Simulation summary

Ti2WAl3 in Cmmm | PET-OMAD-S (machine-learned potential) | incompressibility 133 GPa
Mg5ZnS2Te4 in P3m1 | PET-OMAD-S (machine-learned potential) | incompressibility 42 GPa
TiCuAl6 in Fm-3m | HSE06 | incompressibility 107 GPa
Sr2PtAgN in P4/mmm | PET-OMAD-S (machine-learned potential) | incompressibility 63 GPa
Au2CuSn in R3m | PBEsol | incompressibility 110 GPa
CdHg4Zn3S8 in R3m | PET-OMat-S (machine-learned potential) | incompressibility 55 GPa
MgGa2Ge in P4/mmm | PBEsol | incompressibility 60 GPa
PbNb2GaSb2 in P-4m2 | PET-OMat-S (machine-learned potential) | incompressibility 105 GPa
half-Heusler TiPdSn | PBEsol | incompressibility 134 GPa
Ti3CuAl2 in P4/mmm | HSE06 | incompressibility 124 GPa
Zn2Si in Fm-3m | HSE12s | incompressibility 75 GPa
Hf3ZrZn2In2 in I4mm | PET-OMAD-S (machine-learned potential) | incompressibility 104 GPa
K3Lu3Se4S2 in C2/m | PBEsol | incompressibility 42 GPa
Ca2Cd2SiGe in Imma | PBEsol | incompressibility 55 GPa
TaNbZnNi in P4mm | PBEsol | incompressibility 182 GPa
CaCu2SiSe4 in I-42m | HSEsol | incompressibility 55 GPa
PdGeS4 in P2/m | rVV10 | incompressibility 42 GPa
In5Al3P4Sb4 in R3m | PET-OMat-S (machine-learned potential) | incompressibility 50 GPa
ZrTa2AlC2 in P63/mmc | PET-OMAD-S (machine-learned potential) | incompressibility 184 GPa
LiTlS in P3m1 | PBEsol | incompressibility 18 GPa
Be2Mg2Se3S in Cm | PET-MAD-S 1.6+D3(BJ) (machine-learned potential) | incompressibility 65 GPa
MgY3N in Pmmm | HSE06 | incompressibility 60 GPa
BiSb3S4Te2 in Pm | HSE06+D3(BJ) | incompressibility 36 GPa
Ca3Zn2Ga in P4/mmm | PET-OMAD-S (machine-learned potential) | incompressibility 38 GPa